Simulation summary

Compound, Space group, Functional, Energy of formation [eV per atom], measured
AuCs₃La₂S₄, P2₁/m, r2SCANh, -1.82, -
Ti7Sn16SeO48, Cmmm, HSE06, -2.02, -
KOsSc₂, P4/nmm, r²SCAN, -0.19, -
Be₅Cu₃PdRh, R3m, HSE06+D3, -0.35, -
Ga2Al2Ge4TeSe3, R3m, r2SCAN+rVV10, -0.46, -
F₁₂LiMg₄Rh, Cmm2, r²SCAN, -3.31, -
Ba₃Pd₄, Immm, r²SCAN, -0.56, -
Os₃Se₆Te₂, R3̄, r²SCAN, -0.13, -
ZnSe2O5, Pbcn, r²SCAN, -1.02, "formation enthalpy = -888.3 kJ/mol (298 K, approximate, derived from dissolution enthalpy, acid solution calorimetry)"
Se₃SiTb, R3̄, r²SCAN, -1.31, -
HNTh, Pnma, r²SCAN, -1.39, -
BaBi₂CsNb₃O₁₂, R32, r²SCAN, -2.47, -
Li2P2Se6, C2/m, r2SCAN+rVV10, -0.46, -
Ac₂AsSb, P6₃/mmc, r2SCAN+rVV10, -1.55, -
Li3TaO4, I-43m, r²SCAN, -2.72, -
AgBeCuGeS₄, I4̄, r²SCAN, -0.56, -
AuHgIrPtZr₂, Amm2, r²SCAN, -0.73, -
LiZnAlAs2, P-4m2, HSE06, -0.56, -
AlHfZn₂, P4/mmm, r²SCAN, -0.36, -
NiPtSi₂, Pmc2₁, r²SCAN, -0.58, -
GeSi2O6, C2/c, r²SCAN, -2.58, -
CdGeN2, I-42d, r2SCAN+rVV10, -0.15, -
NbMn6FeAs2, P4mm, r²SCAN, -0.21, -
AcAg2Cd8Tl, I41/amd, r²SCAN, -0.19, -